Calculated properties

A scandium dopant on a titanium site in Hf<sub>2</sub>TiSiC<sub>4</sub> (P3m1) (substituted fraction x = 1/4) was studied in MS-B86bl, where its energy of substitution equals 1.28 eV.